{"compound": "W substituting for Si at the (110) twin boundary in MnP-type NiSi", "system": "most stable site, one solute atom per 0.68 nm²", "method": "DFT-r2SCAN", "shortest W–Si interatomic distance involving the solute [Å]": 2.41, "shortest W–Ni interatomic distance involving the solute [Å]": 2.45, "Bader charge of the W solute [e]": 0.64, "W solute Voronoi volume [Å3]": 12.9}